Simulation summary

* hydroxylated m-ZrO$_{2}$($\bar{1}$11) slab with 4.5 bridge-bonded OH per nm² of surface, surface Zr atom (bonded to 6 O, and to Cl of the adsorbate; 1.6 Å below the adsorbate-free surface's top heavy atom; one of 2 alike) beside intact adsorbed BCl3, adsorbate coverage of 0.75 per nm²: HSE06 ΔSCF on r²SCAN+rVV10 geometries (remark: its lab check passed, but had no case like this; a bond of the surface opens; less sure for a transition metal in a compound) core-level Zr 3d5/2 binding-energy shift (relative to the substrate's own line) 0.21 eV